Computed values

RPBE run on Nb at the Σ11 (113)[1-10] symmetric tilt grain boundary in bcc Mo, one solute atom per 0.99 nm² (remark: the same calculation in r2SCAN missed its lab check) finished: E_seg,min (from a bulk Mo substitutional site, negative if bound) = -0.50 eV